Si: the Si(001) surface with 1 As, 1 Si and 2 H added, structure bbfa18 | PBEsol | relative energy (starting structure = 0) 0.20 eV